## amorphous In-Zn-O with In:Zn = 5:1, O atom (bonded to 4 In; 3.07 Å from the defect) at interstitial H (charge -1; as H on metal; nearest metals In at 1.9 Å, In at 1.9 Å, In at 3.1 Å, In at 3.3 Å and Zn at 3.4 Å)
HSE06 on r2SCAN geometries results
remark: such values missed their lab check; a learned potential made the glass; usually not the lowest form at this charge
¹⁷O NMR quadrupolar coupling parameter C_Q: 2.25 MHz

## amorphous Ga-Zn-O with Ga:Zn = 5:1, O atom (bonded to 3 Ga; 3.27 Å from the defect) at interstitial H (charge +1; as a hydroxyl; nearest metals Ga at 2.3 Å, Ga at 2.4 Å, Ga at 2.7 Å, Ga at 2.9 Å and Ga at 3.0 Å)
HSE06 on r2SCAN geometries results
remark: such values missed their lab check; a learned potential made the glass
¹⁷O NMR quadrupolar coupling parameter C_Q: 5.93 MHz

## a-InGaZnO (In:Ga:Zn = 10:1:1), O atom (bonded to 2 In, 1 Ga and 1 Zn; 3.61 Å from the defect) at interstitial H (charge -1; as H on metal; nearest metals Ga at 1.6 Å, In at 2.9 Å, In at 3.1 Å, Zn at 3.2 Å and In at 3.3 Å)
HSE06 on r2SCAN geometries results
remark: such values missed their lab check; a learned potential made the glass; the structure isn't a minimum in HSE06; usually not the lowest form at this charge
¹⁷O NMR quadrupolar coupling parameter C_Q: 1.48 MHz

## amorphous In-Zn-O with In:Zn = 1:3, O atom (bonded to 1 In and 3 Zn at 1.94 to 2.20 Å), non-defective cell, melt-quench realization 5
r2SCAN with semicore states results
remark: such values missed their lab check; a learned potential made the glass
¹⁷O NMR quadrupolar coupling parameter C_Q: 2.44 MHz

## amorphous In-Zn-O with In:Zn = 2:1, O atom (bonded to 4 In; 3.72 Å from the defect) at an O vacancy (charge +2; the missing O was bonded to 3 In and 1 Zn; nearest metals Zn at 2.0 Å, In at 2.4 Å, In at 2.5 Å, In at 2.6 Å and In at 3.3 Å)
DFT-r2SCAN results
remark: such values missed their lab check; a learned potential made the glass
¹⁷O NMR quadrupolar coupling parameter C_Q: -3.28 MHz
η (EFG): 0.74

## amorphous In-Ga oxide (In:Ga = 1:1), O atom (bonded to 1 In and 2 Ga; 3.51 Å from the defect) at an O vacancy with one H 2.6 Å away (charge -1; as H on metal; the missing O was bonded to 2 In and 1 Ga; the metals nearest to the vacant site are Ga at 1.6 Å, In at 1.9 Å, In at 2.0 Å, Ga at 3.6 Å and In at 3.7 Å)
DFT-r2SCAN results
remark: such values missed their lab check; a learned potential made the glass; metals trap two of the electrons, and in HSE06 such forms are almost never as stable as charge +1
¹⁷O NMR quadrupolar coupling parameter C_Q: 5.37 MHz
η (EFG): 0.36

## amorphous Ga2O3, O atom (bonded to 3 Ga; 2.79 Å from the defect) at an O vacancy holding one H (charge +1; as H on metal; the missing O was bonded to 3 Ga; nearest metals Ga at 1.7 Å, Ga at 1.9 Å, Ga at 2.3 Å, Ga at 3.0 Å and Ga at 3.7 Å)
HSE06 on r2SCAN geometries results
remark: such values missed their lab check; a learned potential made the glass
¹⁷O NMR quadrupolar coupling parameter C_Q: 5.04 MHz

## amorphous In-Ga oxide (In:Ga = 2:1), O atom (bonded to 2 In and 2 Ga; 2.55 Å from the defect) at an O vacancy (charge 0; the missing O was bonded to 2 In and 2 Ga; nearest metals In at 1.7 Å, Ga at 1.7 Å, In at 2.1 Å, Ga at 2.9 Å and Ga at 3.6 Å)
HSE06 on r2SCAN geometries results
remark: such values missed their lab check; a learned potential made the glass; includes a lasting rearrangement of the glass
¹⁷O NMR quadrupolar coupling parameter C_Q: 0.72 MHz

## amorphous In-Ga-O with In:Ga = 3:1, O atom (bonded to 3 In at 2.02 to 2.14 Å), non-defective cell, melt-quench realization 5
r2SCAN with semicore states results
remark: such values missed their lab check; a learned potential made the glass
¹⁷O NMR quadrupolar coupling parameter C_Q: 4.70 MHz

## a-InGaZnO4 obtained at a quenching rate of 3 K ps⁻¹, O atom (bonded to 1 In, 1 Ga and 1 Zn; 3.31 Å from the defect) at an O vacancy with one H 2.1 Å away (charge -1; as H on metal; the missing O was bonded to 2 In, 1 Ga and 1 Zn; the metals nearest to the vacant site are In at 1.3 Å, In at 2.1 Å, Ga at 2.3 Å, Zn at 2.7 Å and Ga at 3.4 Å)
LAK on r2SCAN geometries results
remark: such values missed their lab check; a learned potential made the glass; metals trap two of the electrons, and in HSE06 such forms are almost never as stable as charge +1
¹⁷O NMR quadrupolar coupling parameter C_Q: 4.02 MHz

## amorphous In-Ga-Zn oxide (In:Ga:Zn = 3:2:1), O atom (bonded to 1 In and 2 Ga at 1.81 to 2.10 Å), defect-free, quenched sample 3
LAK on r2SCAN geometries results
remark: such values missed their lab check; a learned potential made the glass
¹⁷O NMR quadrupolar coupling parameter C_Q: 5.20 MHz

## a-InGaZnO (In:Ga:Zn = 1:4:1), O atom (bonded to 4 Ga; 3.91 Å from the defect) at an O vacancy holding two H (charge +2; as one H on metal and a hydroxyl; the missing O was bonded to 2 Ga and 1 Zn; nearest metals Ga at 1.9 Å, Ga at 2.2 Å, Zn at 2.6 Å, Ga at 3.0 Å and Ga at 3.6 Å)
DFT-r2SCAN results
remark: such values missed their lab check; a learned potential made the glass
¹⁷O NMR quadrupolar coupling parameter C_Q: 1.60 MHz
η (EFG): 0.34